First-principles data

* rhombohedral ordered K0.5Na0.5CaCl3 (space group No. 146): r2SCAN+rVV10 formation energy -2.6 eV per atom
* monoclinic CuZn(OH)3Cl (space group No. 11): r2SCAN+U+rVV10 formation energy -1.2 eV per atom
* Ca2ZnOsO6 (space group P21/c): r²SCAN formation energy -2.2 eV per atom
* rhombohedral MgIn4GeSe8 (space group No. 160): r2SCAN+rVV10 formation energy -0.7 eV per atom
* monoclinic Ba(C2H2O4)(C2O4)·2H2O (space group No. 15): r2SCAN+rVV10 formation energy -1.4 eV per atom
* hexagonal titanium iron telluride Ti6FeTe2 (space group No. 189): r²SCAN formation energy -0.4 eV per atom
* monoclinic Mg-Ir-Ag compound Mg6IrAg3 (space group No. 11): r²SCAN formation energy -0.2 eV per atom
* hexagonal scandium platinum arsenide ScPtAs (space group No. 189): r²SCAN formation energy -1.2 eV per atom
* tetragonal Ba-Ag-In-Sn compound BaAgInSn2 (space group No. 119): r²SCAN formation energy -0.4 eV per atom
* rhombohedral scandium tin sulfide Sc2SnS (space group No. 166): r²SCAN formation energy -1.4 eV per atom
* cubic barium zirconium niobium oxide Ba2ZrNbO6 (space group No. 225): r²SCAN formation energy -3.3 eV per atom
* CsNaAgAs (space group P21/m): r2SCAN+rVV10 formation energy -0.4 eV per atom
* orthorhombic Cr-Rh-Pt compound Cr4Rh3Pt (space group No. 51): r²SCAN formation energy -0.2 eV per atom
* rhombohedral strontium rhodium silicide SrRhSi2 (space group No. 166): r²SCAN formation energy -0.7 eV per atom
* hexagonal Tb-Fe-Bi compound Tb6FeBi2 (space group No. 189): r2SCAN+rVV10 formation energy -0.5 eV per atom
* rhombohedral silver molybdenum chloride AgMoCl6 (space group No. 148): r2SCAN+U+rVV10 formation energy -0.8 eV per atom
* Pt7Ag4 (space group C2/m): r²SCAN formation energy 0.0 eV per atom
* orthorhombic lead actinium silver sulfide Pb2AcAgS4 (space group No. 63): r2SCAN+rVV10 formation energy -1.1 eV per atom
* rhombohedral manganese vanadium selenide Mn3V3Se8 (space group No. 166): r²SCAN formation energy -0.9 eV per atom
* YCd4O(BO3)3 (space group Cm): r²SCAN formation energy -2.2 eV per atom
* rhombohedral bismuth magnesium rhodium oxide BiMg2RhO6 (space group No. 146): r²SCAN formation energy -1.8 eV per atom
* ZnGa6Sn (space group P4/mmm): r²SCAN formation energy 0.2 eV per atom
* monoclinic Ag-Sn compound Ag3Sn4 (space group No. 12): r²SCAN formation energy 0.1 eV per atom
* Y5Mo2O12 (space group P21/m): r2SCAN+U formation energy -3.4 eV per atom
* trigonal CsPu(AsO4)2 (space group No. 147): r2SCAN+U formation energy -2.0 eV per atom
* Ca2Pd4Sn3Sb (space group P-4m2): r²SCAN formation energy -0.7 eV per atom
* Sr8Ga2Ge (space group C2/m): r²SCAN formation energy -0.3 eV per atom
* HfCu2Au (space group Pmmn): r²SCAN formation energy -0.3 eV per atom
* monoclinic potassium niobium chloride K2Nb3Cl9 (space group No. 12): r2SCAN+rVV10 formation energy -1.8 eV per atom
* Tl5Mn3Cl12 (space group P-62m): r2SCAN+U+rVV10 formation energy -1.3 eV per atom
* orthorhombic V-Pd compound V4Pd (space group No. 69): r²SCAN formation energy -0.1 eV per atom
* Cr2GeN (space group R-3m): r²SCAN formation energy -0.3 eV per atom